Computed values

According to DFT-r2SCAN, Ba₂MgAu₄Si₃ (barium magnesium gold silicide) (P-4m2, tetragonal) has an optical reflectivity R at 450 nm of 49 %, an optical reflectivity R at 550 nm of 56 %, an optical reflectivity R at 633 nm of 53 % and an optical reflectivity R at 650 nm of 52 %.
According to DFT-r2SCAN, the Pt-Ga-Al compound Pt₅Ga₂Al (Pbam, orthorhombic) has an optical reflectivity R at 450 nm of 53 %, an optical reflectivity R at 550 nm of 57 %, an optical reflectivity R at 633 nm of 63 % and an optical reflectivity R at 650 nm of 63 %.
According to DFT-r2SCAN, NbCr2Ni9 (P4/mmm) has an optical reflectivity R at 450 nm of 65 %, an optical reflectivity R at 550 nm of 65 %, an optical reflectivity R at 633 nm of 64 % and an optical reflectivity R at 650 nm of 63 %.
According to DFT-r2SCAN, Zr₂MoB₆ (zirconium molybdenum boride) (P6/mmm, hexagonal) has an optical reflectivity R at 450 nm of 44 %, an optical reflectivity R at 550 nm of 48 %, an optical reflectivity R at 633 nm of 50 % and an optical reflectivity R at 650 nm of 52 %.
According to DFT-r2SCAN, ErCo₆Ge₆ (erbium cobalt germanide) (P6/mmm, hexagonal) has an optical reflectivity R at 450 nm of 47 %, an optical reflectivity R at 550 nm of 46 %, an optical reflectivity R at 633 nm of 45 % and an optical reflectivity R at 650 nm of 45 %.
At the DFT-r2SCAN level, TaNb₁₂Sb₃ (tantalum niobium antimonide) (Pmmm, orthorhombic) shows an optical reflectivity R at 450 nm of 56 %, an optical reflectivity R at 550 nm of 58 %, an optical reflectivity R at 633 nm of 59 % and an optical reflectivity R at 650 nm of 60 %.
At the DFT-r2SCAN level, the La-Y-Ag compound La₂YAg₂ (P4/mbm, tetragonal) shows an optical reflectivity R at 450 nm of 46 %, an optical reflectivity R at 550 nm of 59 %, an optical reflectivity R at 633 nm of 61 % and an optical reflectivity R at 650 nm of 62 %.
According to DFT-r2SCAN, Hf2NbPd (P4/mmm) has an optical reflectivity R at 450 nm of 51 %, an optical reflectivity R at 550 nm of 62 %, an optical reflectivity R at 633 nm of 61 % and an optical reflectivity R at 650 nm of 61 %.